{"compound": "PtSi (011) (Pnma)/Zr3AlN (001) (Cmcm)", "method": "r2SCAN+rVV10", "ideal work of separation [J/m²]": 3.47, "shortest nearest-neighbor distance across the interface [Å]": 2.45, "work function of PtSi minus that of Zr3AlN [eV]": 1.08}
{"compound": "P-31c Ti3O(10-11) on Fm-3m MgS(100), fit 2", "method": "r2SCAN+rVV10", "shortest nearest-neighbor distance across the interface [Å]": 2.12, "interfacial dipole [eV]": 0.535}
{"compound": "As2Te3 (100) (C2/m)/BaZrN2 (001) (P4/nmm) stack", "method": "r2SCAN+rVV10 with HSE06 band edges", "valence band offset of As2Te3 with respect to BaZrN2 [eV]": -0.0859, "conduction band offset of As2Te3 with respect to BaZrN2 [eV]": -1.40}
{"compound": "cubic AlCo4Mn3", "space_group": "Im-3m", "method": "r²SCAN", "magnetic moment per atom [μB/atom]": 1.5}
{"compound": "Fm-3m ThSe(100) on Fm-3m YSb(100)", "method": "r2SCAN+rVV10", "ideal work of separation [J/m²]": 0.804, "shortest nearest-neighbor distance across the interface [Å]": 3.12, "work function of ThSe minus that of YSb [eV]": -1.30}
{"compound": "Pt2Te3 (0001) (R-3m)/Dy2O3 (110) (Ia-3)", "method": "r2SCAN+rVV10", "remark": "this method failed a lab check: work of separation", "ideal work of separation [J/m²]": 0.483}
{"compound": "R-3m Bi(0001) on I41/amd YSi2(001)", "method": "r2SCAN+rVV10", "ideal work of separation [J/m²]": 0.669, "shortest nearest-neighbor distance across the interface [Å]": 2.92, "work function of Bi minus that of YSi2 [eV]": -0.327}
{"compound": "CaSi on AlP(001)", "method": "r2SCAN with HSE06 band edges", "remark": "this method failed a lab check: a barrier's change between two contacts on one III–V crystal; this method failed a lab check: a barrier's change between two nitrides or other such compounds on Si or Ge", "ΦBn [eV]": 0.513, "ΦBp [eV]": 1.75}
{"compound": "Pnma CoB(210) on I-42d CaGeN2(001)", "method": "r2SCAN+rVV10", "shortest nearest-neighbor distance across the interface [Å]": 1.43, "interfacial dipole [eV]": 1.79}
{"compound": "InZr gate electrode on a-ZrO2", "method": "r2SCAN with HSE06 band edges", "remark": "a learned potential made the glass; doubtful", "ΦBp [eV]": 4.10}
{"compound": "SrRuO3 (010) (Pnma)/SrZnF4 (001) (I41/a)", "method": "r2SCAN+rVV10", "remark": "this method failed a lab check: work of separation", "ideal work of separation [J/m²]": 1.52}
{"compound": "CaCN2 (11-20) (R-3m)/Ge (110) (Fd-3m)", "method": "r2SCAN+rVV10", "ideal work of separation [J/m²]": 0.897, "shortest nearest-neighbor distance across the interface [Å]": 2.03, "interfacial dipole [eV]": -1.89}
{"compound": "TmAu (110) (Pm-3m)/BaMg2Sb2 (10-11) (P-3m1)", "method": "r2SCAN+rVV10", "shortest nearest-neighbor distance across the interface [Å]": 2.68, "interfacial dipole [eV]": 0.653}
{"compound": "orthorhombic Ti3GeO8", "space_group": "C222", "method": "HSE06", "theoretical minimum vertical gap between the valence and conduction bands [eV]": 3.97, "theoretical Eg^SOC [eV]": 3.96}
{"compound": "K2Pt (110) (Fm-3m)/Si (110) (Fd-3m) stack, coincidence cell 2", "method": "r2SCAN+rVV10 with HSE06 band edges", "valence band offset of K2Pt with respect to Si [eV]": -0.794, "conduction band offset of K2Pt with respect to Si [eV]": -0.0846}
{"compound": "TiAl (110) (P4/mmm)/InGaN2 (100) (Pmc21) [wurtzite (11-20)]", "method": "r2SCAN+rVV10", "shortest nearest-neighbor distance across the interface [Å]": 1.94, "interfacial dipole [eV]": 0.628}